Computed values

MgAu2Bi(110) [P4/mmm], 7.3 Å slab / BEEF-vdW (remark: doubtful: it includes the strain energy of another functional's geometry) / surface energy 0.53 J m-2
K2CdO2(010) [Pbcn], 6.1 Å slab / PET-OMat-S (machine-learned potential) / surface energy 0.60 J m-2